Calculated properties

Compound & Space group & System & Method & Remark & Result \\
\hline
Mg2Sn2As3P & C2 & interstitial Fe & r2SCAN+rVV10 & may include the filling of a band & binding energy of one added Fe atom -2.35 eV \\
La3Ni4P4O2 & I4/mmm & Fe(i) & r2SCAN & - & binding energy of one added Fe atom -2.84 eV; volume that one added Fe atom takes up 18.0 Å³; change of the cell's net moment with one Fe atom added 0.64 μB \\